{"formula": "PdBi", "sg": "No. 14", "xc": "DFT-PBE", "DOS within ~0.4 eV of EF [states/eV per atom]": 0.469, "energy per atom referenced to the Cmc21 structure [meV/atom]": -3.85}
{"formula": "ReMoS4", "sg": "No. 51", "xc": "PBE+D3(BJ)", "DOS within ~0.4 eV of EF [states/eV per atom]": 0.414}
{"formula": "Nb2Hf3Ti2C7", "sg": "No. 44", "xc": "rSCAN", "DOS within ~0.4 eV of EF [states/eV per atom]": 0.225}
{"formula": "Sn4S5Se3", "sg": "No. 156", "case": "same cell size and shape as W4S5Se3", "xc": "PBE+D3(BJ)", "DOS within ~0.4 eV of EF [states/eV per atom]": 0.504}